DFT results

According to HSE06 at r2SCAN's lattice, interstitial H next to an As vacancy in zincblende GaAs (Cs geometry, charge q = 0) (remark: the cell may be too small) has a bond length r(H–Ga) at the defect centre (64-site cell, one-point Brillouin-zone sampling) of 1.566 Å.